We ran TASK on a V_O–2H complex near the o-Hf₀.₅Zr₀.₅O₂(100)/a-Al₂O₃ interface (in the amorphous Al₂O₃, 0.0 Å away from interface 1) (remark: one site in one model; one charge is only metastable; the glass itself may hold the carrier; the passivant doesn't stay bonded at the defect; its depth differs with its charge; the same calculation in HSE06 missed its lab check) and found that its ε(+3/+2) above the valence band of orthorhombic-phase Hf₀.₅Zr₀.₅O₂ is 0.19 eV.